{"compound": "a free-standing (111) film of 10 cation layers cut from polar orthorhombic (Pca21) Hf0.5Zr0.5O2", "system": "polar axis c, Hf and Zr in alternate planes, bare", "method": "LDA on r2SCAN+rVV10 geometries", "remark": "not checked against measurements", "parent bulk phase energy with the monoclinic (P21/c) bulk set to zero [meV per cation]": 43.3, "vacuum level on the side the polarization points toward minus that on the opposite side [eV]": -3.60}